Simulation summary

Calculations on hexagonal Pb2AcBr2F5 (P63/mmc) with r²SCAN+rVV10 yield a shear modulus μ of 15 GPa and a Young's modulus E of 39 GPa.
Calculations on rhombohedral Zr2VAl3 (R-3m) with GGA-PBEsol yield a shear modulus μ of 88 GPa and a Young's modulus E of 214 GPa.